Task: estimate the r²SCAN+U result for a disordered solid solution of FexZn1−xTa2O6 (x = 0.75) (P42/mnm, tetragonal).
Answer: average nearest-neighbor distance d(Fe–O) 2.14 Å and average nearest-neighbor distance d(Zn–O) 2.12 Å